Calculated properties

According to r2SCAN+U, Cu3FeGaRh3O9 (space group P3m1) has a gain of a non-collinear order with the crystal held of 0.7 meV per magnetic atom and a lead of the lowest order, collinear or not, over parallel spins of 7 meV per magnetic atom.